Within DFT (LDA), hcp Al (P63/mmc) (at 5 GPa) (remark: doubtful: it includes the strain energy of another functional's geometry) is found to have an enthalpy relative to the bcc phase of -74.22 meV per atom. Within SCAN, Ar (No. 225) (at 2 GPa) (remark: doubtful: it includes the strain energy of another functional's geometry) is found to have an enthalpy relative to the bcc phase of -10.75 meV per atom.